Calculated properties

Ga4In2SSe2Te3 in No. 8 / DFT (LDA) (remark: doubtful: it includes the strain energy of another functional's geometry) / ΔE_mix vs. Cm InGa2Te2Se and Cm InGa2S2Se: 13.84 meV/atom